{"formula": "Pt(111) on BaSO4(100) (baryte structure)", "xc": "r²SCAN+rVV10", "interlayer distance at the interface [Å]": 2.20}
{"formula": "Os/Ge(111) interface", "xc": "r²SCAN", "interfacial energy per unit area (γ_int) [J m-2]": 1.58}
{"formula": "La in place of W at the interface of WSi2(110) on Si(001)", "case": "1.12×10¹⁴ per cm²", "xc": "r²SCAN", "remark": "another sort of site lies lower; an idealized interface; this method failed its lab check", "bulk-to-interface segregation energy ΔE_seg (WSi2 bulk reference) [eV]": -5.84, "ΔΦBn (doped − undoped) [eV]": -0.19}
{"formula": "AgGaSe2(110) (I-42d) with a CdSiAs2(110) (I-42d) overlayer", "xc": "r²SCAN+rVV10 with HSE06 band edges", "remark": "not checked against measurements", "barrier height for holes going from the film to the substrate [eV]": 0.46, "barrier height for electrons going from the substrate to the film [eV]": 0.52}
{"formula": "amorphous Ba0.5Zn0.5O0.73N0.18 gate dielectric on GaN", "xc": "dielectric-dependent PBE0", "remark": "a learned potential made the glass", "calculated insulator bandgap Eg [eV]": 3.151}
{"formula": "Pt7Cu/3C-SiC(110) interface", "xc": "r²SCAN with HSE06 band edges", "remark": "this method failed its lab check", "Schottky barrier Φn [eV]": 0.56, "Schottky barrier Φp [eV]": 1.66}
{"formula": "RbSmSe2(10-14) (R-3m) covered by Th(111) (Fm-3m)", "xc": "r²SCAN+rVV10 with HSE06 band edges", "remark": "this method failed a lab check: a barrier's change between two metals on one substrate; 4f levels left out", "Schottky barrier Φn [eV]": 0.26, "Schottky barrier Φp [eV]": 2.25}
{"formula": "AlPSb (Sb fraction 0.375)/ZnMgSe (Zn fraction 0.9375) grown on Ge(110)", "xc": "HSE06+SOC", "remark": "this method failed a lab check: barrier for electrons", "barrier height for electrons going from the first layer to the second layer [eV]": 0.040}
{"formula": "B in place of Ge at the interface of Y3Ge5(0001) on Ge(111)", "case": "1.2×10¹⁴ per cm²", "xc": "r²SCAN", "remark": "an idealized interface; this method failed its lab check", "total energy with the impurity replacing Ge in the interior of Ge minus that with it at the main interface site [eV]": 0.37, "energy at the substitutional site in the sixth Ge atomic layer relative to the main interface site [eV]": 0.20, "dopant energy on the Ge lattice site in the third Ge atomic layer from the interface, relative to the primary interface site [eV]": 0.00, "relative energy (Ge site in the 2nd Ge atomic layer vs. main interface site) [eV]": 0.32, "relative energy when substituting for Ge in the first Ge atomic layer (main interface site = 0) [eV]": 0.78}
{"formula": "Pd4S(100) (P-421c) grown on BaSrTi2O6(100) (I4mm) [perovskite (110)]", "xc": "r²SCAN+rVV10", "remark": "this method failed a lab check: work of separation", "ideal work of separation (W_sep) [J m-2]": 1.10}
{"formula": "NbAu2(10-11) (P6/mmm) grown on AlN(10-10) (P63mc)", "xc": "r²SCAN+rVV10", "remark": "this method failed a lab check: work of separation", "ideal work of separation (W_sep) [J m-2]": 2.73}
{"formula": "PtTeS/MoSeS vdW heterojunction", "xc": "r²SCAN+rVV10", "binding energy between the layers [meV/Å^2]": 16.50, "van der Waals gap [Å]": 3.245, "interface dipole energy [eV]": 0.114}
{"formula": "interface between largely disordered Zr3Ni and amorphous Al2O3", "xc": "r²SCAN", "remark": "a learned potential made the glass; this method failed its lab check", "metal gate effective work function [eV]": 3.266}
{"formula": "CuAl(001) (C2/m) grown on MgSiAs2(001) (I-42d)", "xc": "r²SCAN+rVV10", "minimum interfacial distance [Å]": 2.31, "interface dipole potential [eV]": -0.25}
{"formula": "In(101)/Al2SiO5(001) (andalusite structure)", "xc": "r²SCAN+rVV10 with HSE06 band edges", "Schottky barrier Φn [eV]": 3.10}
{"formula": "Sr2ZnN2(001) (I4/mmm) covered by SrSn2As2(0001) (R-3m)", "xc": "r²SCAN+rVV10 with HSE06 band edges", "remark": "this method failed a lab check: a barrier's change between two metals on one substrate", "Schottky barrier Φn [eV]": 1.18, "Schottky barrier Φp [eV]": 0.44}
{"formula": "Ca(111)/Mo2C(101) (ζ-Fe2N structure)", "xc": "r²SCAN+rVV10", "interlayer distance at the interface [Å]": 1.95}
{"formula": "Nb2AlC/Si(110) interface", "xc": "r²SCAN", "interfacial energy per unit area (γ_int) [J m-2]": 0.30}
{"formula": "InGaAs2(100) (P-4m2) [zincblende (110)] with a Cs2TeCl6(110) (Fm-3m) overlayer", "xc": "r²SCAN+rVV10 with HSE06 band edges", "barrier height for holes going from the film to the substrate [eV]": -2.59, "barrier height for electrons going from the substrate to the film [eV]": 0.04}
{"formula": "NiAl(110) (Pm-3m) grown on CsCl(110) (Pm-3m)", "xc": "r²SCAN+rVV10", "minimum interfacial distance [Å]": 2.91, "interface dipole potential [eV]": 1.96}
{"formula": "SiGe (Ge fraction 0.75)/Si grown on Si0.5Ge0.5(001)", "xc": "HSE06+SOC", "barrier height for electrons going from the first layer to the second layer [eV]": -0.582, "barrier height for holes going from the first layer to the second layer [eV]": 0.527, "calculated Eg(first layer) [eV]": 0.848, "calculated Eg(second layer) [eV]": 0.793}
{"formula": "InSb/In0.6875Al0.125Ga0.1875Sb grown on InSb(001)", "xc": "HSE06+SOC", "barrier height for electrons going from the first layer to the second layer [eV]": 0.062, "barrier height for holes going from the first layer to the second layer [eV]": -0.026, "calculated Eg(first layer) [eV]": 0.077, "calculated Eg(second layer) [eV]": 0.113}
{"formula": "InSb(110) (F-43m) grown on NdGaO3(001) (Pnma)", "xc": "r²SCAN+rVV10", "ideal work of separation (W_sep) [J m-2]": 0.69, "minimum interfacial distance [Å]": 2.16, "interface dipole potential [eV]": 0.11}
{"formula": "SrSnO3(010) (Pnma) with a PbZrO3(001) (Pbam) overlayer", "xc": "r²SCAN+rVV10 with HSE06 band edges", "barrier height for holes going from the film to the substrate [eV]": 1.03, "barrier height for electrons going from the substrate to the film [eV]": 0.99}
{"formula": "GaN/Al0.4375Ga0.5625N on GaN(10−10)", "xc": "HSE06+SOC", "remark": "this method failed a lab check: barrier for holes", "barrier height for holes going from the first layer to the second layer [eV]": 0.264}
{"formula": "Mo5Si3(101) (I4/mcm) grown on Ba3P2O8(0001) (R-3m)", "xc": "r²SCAN+rVV10", "minimum interfacial distance [Å]": 2.08, "interface dipole potential [eV]": 3.29}
{"formula": "I-4 ZnAl2Se4(100) on C2/c Y2MoO6(100)", "xc": "r²SCAN+rVV10", "ideal work of separation (W_sep) [J m-2]": 1.23, "minimum interfacial distance [Å]": 1.82, "interface dipole potential [eV]": 1.84}
{"formula": "Ni(111) on AlN(11−20) (wurtzite structure)", "xc": "r²SCAN+rVV10", "remark": "this method failed its lab check", "separation work [J m-2]": 2.31, "work of adhesion (lesser of the work of separation and twice the metal surface energy) [J m-2]": 2.31, "Young's contact angle [deg]": 94}
{"formula": "P4132 Mo3Al2C(110) on F-43m GaAs(110)", "xc": "r²SCAN+rVV10", "remark": "this method failed a lab check: work of separation", "ideal work of separation (W_sep) [J m-2]": 2.16}
{"formula": "Mg(0001) (P63/mmc) grown on Sb2S3(100) (Pnma)", "xc": "r²SCAN+rVV10", "remark": "this method failed a lab check: work of separation", "ideal work of separation (W_sep) [J m-2]": 1.32}
{"formula": "Pnma SrHfO3(010) on Fd-3m Ge(100)", "xc": "r²SCAN+rVV10", "remark": "this method missed its lab check", "barrier height for holes going from the film to the substrate [eV]": -2.86, "barrier height for electrons going from the substrate to the film [eV]": 1.44, "measured": "the interface of SrHfO3 with Ge: valence band offset 3.27 eV (Ge's edge is the higher)"}
{"formula": "Zr3Si2/Si(100) interface, with B segregation", "xc": "r²SCAN", "interfacial energy per unit area (γ_int) [J m-2]": 0.90}